Simulation summary

hfac* + N2H4* → Hhfac* + NH2NH* on Rh(211), Hhfac: hexafluoroacetylacetone (enol), hfac: hexafluoroacetylacetonate by harmonic transition-state theory on r2SCAN+rVV10//rev-vdW-DF2 (remark: the same calculation in rev-vdW-DF2 missed its lab check on barriers; the slab's lower magnetic state isn't used) => log10(k_rev/s⁻¹) at 300 °C, per site at unit coverages 7.8